Calculated properties

When Ge1 Mg2 O6 Ti1 [R3, rhombohedral] is calculated with mBJ, the calculated energy band gap is 4.52 eV.

When CsLi2TeBr [I4mm] is calculated with DFT-HSE06, the calculated energy band gap is 3.50 eV.

We ran HSE06+D3(BJ) on 3R-NbSe2 and found that its lowest zone-center optical phonon frequency (negative if imaginary) is 146.3 cm⁻¹.

We ran DFT-PBEsol on Sn1 Ti1 Zn2 [P4/mmm, tetragonal] and found that its density of states N(E) averaged over approximately EF ± 0.2 eV is 0.329 states/eV per atom, its average vF is 5.872 10⁵ m/s, its polycrystalline shear modulus in the Voigt-Reuss-Hill approximation is 63.80 GPa, its isotropic Young's modulus in the Voigt–Reuss–Hill (VRH) scheme is 159.8 GPa, its elastic modulus C11 is 192.1 GPa and its elastic modulus C12 is 74.75 GPa.

When scheelite-type ScVO4 is calculated with DFT-r2SCAN, the polycrystalline shear modulus in the Voigt-Reuss-Hill approximation is 52.16 GPa, the isotropic Young's modulus in the Voigt–Reuss–Hill (VRH) scheme is 142.3 GPa, the elastic modulus C11 is 309.0 GPa, the elastic modulus C12 is 146.7 GPa and the elastic modulus C13 is 110.9 GPa.

When Mo2RhNi [Pmmm] is calculated with DFT-r2SCAN, the cell parameter a is 2.686 Å, the cell parameter along the b axis is 3.861 Å, the c lattice constant is 5.302 Å, the density is 10.68 g cm⁻³ and the ⟨dNN⟩ is 2.612 Å.

When In5 Pd2 Sr1 [Immm, orthorhombic] is calculated with r2SCAN+D3(BJ), the calculated energy band gap is 0.00 eV.

When Ag1 Al1 S4 Si1 [I-4, tetragonal] is calculated with DFT-HSE06, the calculated minimum direct energy gap is 4.174 eV.